First-principles data

formula & system & functional & remark & result \\
\hline
unmodified tungsten (110) & ordered monolayer of the thiol C6H6S (R-SH → RS* + ½ H2, R = phenyl), areal density 4.04 nm⁻², 2-molecule supercell & rev-vdW-DF2 & not checked against measurements; a ring has leant over, and binds through its carbons & reaction energy per molecule (from the uncoated surface and the gas, negative if favourable) -2.78 eV; reaction energy per area (from the uncoated surface and the gas, negative if favourable) -11.2 eV/nm² \\
unmodified rhodium (111) & ordered monolayer of the carboxylic acid C12H24O2 (R-COOH → RCOO* + ½ H2, R = undecyl), areal density 4.02 nm⁻², 1-molecule supercell & BEEF-vdW on rev-vdW-DF2 geometries & not checked against measurements & reaction energy per molecule (from the uncoated surface and the gas, negative if favourable) -1.29 eV; work function of the uncoated surface 5.36 eV \\
unmodified aluminum (111) & ordered monolayer of the thiol C2H6S (R-SH → RS* + ½ H2, R = ethyl), areal density 4.84 nm⁻², 1-molecule supercell & r2SCAN+rVV10 on rev-vdW-DF2 geometries & not checked against measurements; a thicker slab binds a little more weakly & reaction energy per molecule (from the uncoated surface and the gas, negative if favourable) -1.22 eV \\
clean β-Ga2O3(010) slab & ordered monolayer of the phosphonic acid C6H7O3P (R-PO(OH)2 → RPO3H* + H*, R = phenyl, H* on a surface anion), areal density 4.37 nm⁻², 3-molecule supercell & r2SCAN+rVV10 on rev-vdW-DF2 geometries & not checked against measurements; the uncoated surface has a lower, rebuilt form; protons moved, so the layer isn't quite the equation's product & reaction energy per molecule (from the uncoated surface and the gas, negative if favourable) -3.82 eV \\
uncovered (110) surface of TiO2 with the rutile structure & ordered monolayer of the alcohol C12H26O (R-OH → RO* + H*, R = dodecyl, H* on a surface anion), areal density 3.49 nm⁻², 2-molecule supercell & rev-vdW-DF2 & not checked against measurements; sensitive to the slab's thickness; protons moved, so the layer isn't quite the equation's product & reaction energy per molecule (from the uncoated surface and the gas, negative if favourable) -2.13 eV; reaction energy per area (from the uncoated surface and the gas, negative if favourable) -7.4 eV/nm² \\
unmodified tantalum (110) & ordered monolayer of the phosphonic acid C2H7O3P (R-PO(OH)2 → RPO3H* + ½ H2, R = ethyl), areal density 4.35 nm⁻², 1-molecule supercell & r2SCAN+rVV10 on rev-vdW-DF2 geometries & not checked against measurements & reaction energy per molecule (from the uncoated surface and the gas, negative if favourable) -3.38 eV; work function of the uncoated surface 5.01 eV \\
unmodified GaN (10-10) surface & ordered monolayer of the thiol C6HF5S (R-SH → RS* + H*, R = pentafluorophenyl, H* on a surface anion), areal density 2.43 nm⁻², 2-molecule supercell & rev-vdW-DF2 & not checked against measurements & reaction energy per molecule (from the uncoated surface and the gas, negative if favourable) -3.09 eV; reaction energy per area (from the uncoated surface and the gas, negative if favourable) -7.5 eV/nm² \\
bare CoSi2(111), ending in a Si-Co-Si trilayer & ordered monolayer of the carboxylic acid C11H5F17O2 (R-COOH → RCOO* + ½ H2, R = 1H,1H,2H,2H-perfluorodecyl), 2.34 molecules per nm², 2 per cell & BEEF-vdW on rev-vdW-DF2 geometries & not checked against measurements & reaction energy per molecule (from the uncoated surface and the gas, negative if favourable) -1.54 eV; work function of the uncoated surface 5.37 eV \\